Simulation summary

Compound  Method  Eb [eV]
VO3 (threefold site) with one Si neighbor in 4.8 nm of HfO2 over 3 nm of SiO2  hybrid DFT (HSE06)  0.987